DFT results

* α-calcium fluoride, defect pair of Ca-site Na and a F self-interstitial, minimum-energy configuration at every charge state: r²SCAN (remark: the supercell may bias an open shell's anisotropy; not checked against measurements) minimum principal component of the elastic dipole tensor, charge state +1, Fermi level at the valence band maximum (positive for expansion) 4.9 eV, intermediate principal double-force moment of the defect (elastic dipole, positive = expansive), charge +1, Fermi level at the top of the valence band 9.2 eV, highest principal component of the elastic dipole tensor, P_max (charge state +1, Fermi level at the valence band maximum, positive for expansion of the host) 9.7 eV